DFT results

PBEsol predicts that cubic cesium sodium lanthanum chloride (space group #225) (on the lattice of Cs2NaInCl6) has a lowest q = 0 optical phonon frequency ν$_{opt}$ (minus sign if imaginary) of -46.19 cm-1, an orientationally averaged electronic relative permittivity ε$_r$,∞ of 3.012, an orientationally averaged refractive index in the long-wavelength limit of 1.736 and a linear birefringence (e-ray index minus o-ray index) of 0.000.
PBE predicts that monoclinic RbNaH$_2$O$_2$ (space group #6) (+2% biaxial strain in the (001) plane) has a lowest q = 0 optical phonon frequency ν$_{opt}$ (minus sign if imaginary) of 58.03 cm-1.
PET-OMAD-S (machine-learned potential) predicts that GaAlAsSb (space group P3m1) (+1.6% uniaxial strain along [0001]) has a lowest q = 0 optical phonon frequency ν$_{opt}$ (minus sign if imaginary) of 55.56 cm-1.
SevenNet-0 (machine-learned potential) gives orthorhombic HfMoTi$_2$O$_8$ (hafnium molybdenum titanium oxide) (space group #35) a lowest q = 0 optical phonon frequency ν$_{opt}$ (minus sign if imaginary) of -231.4 cm-1.
LDA predicts that tetragonal ordered Si$_{0.5}$Ge$_{0.25}$Sn$_{0.25}$ (space group #115) (+2.4% biaxial strain in the (001) plane, other dimensions held) has a lowest q = 0 optical phonon frequency ν$_{opt}$ (minus sign if imaginary) of 79.16 cm-1.
LDA predicts that cubic Ni-Hg compound NiHg$_4$ (space group #229) (at 6 GPa) has a lowest q = 0 optical phonon frequency ν$_{opt}$ (minus sign if imaginary) of 30.24 cm-1.
GFN1-xTB (tight binding) gives Zr2S3Se (space group Cm) (remark: doubtful: it relaxed to a cell whose proportions differ from the given one's by over 8%) a lowest q = 0 optical phonon frequency ν$_{opt}$ (minus sign if imaginary) of 52.77 cm-1.
PBEsol predicts that hexagonal LiCaP (lithium calcium phosphide) (space group #189) has a lowest q = 0 optical phonon frequency ν$_{opt}$ (minus sign if imaginary) of 150.0 cm-1.
PET-MAD-S 1.6 (machine-learned potential) predicts that rhombohedral PbMgSeTe (space group #160) has a lowest q = 0 optical phonon frequency ν$_{opt}$ (minus sign if imaginary) of 57.82 cm-1.
PW91 predicts that CuPt-ordered InP$_{0.5}$As$_{0.5}$ (space group #160) (+3% biaxial strain in the (0001) plane) has a lowest q = 0 optical phonon frequency ν$_{opt}$ (minus sign if imaginary) of 49.29 cm-1.
MACE-MPA-0 (machine-learned potential) gives monoclinic ZrSn$_3$S$_6$Se$_2$ (space group #8) a lowest q = 0 optical phonon frequency ν$_{opt}$ (minus sign if imaginary) of 49.32 cm-1.
PET-OMAD-S (machine-learned potential) gives trigonal Ga-Al compound GaAl$_2$ (space group #164) (+3% uniaxial strain along [0001], other dimensions held) a lowest q = 0 optical phonon frequency ν$_{opt}$ (minus sign if imaginary) of 69.08 cm-1.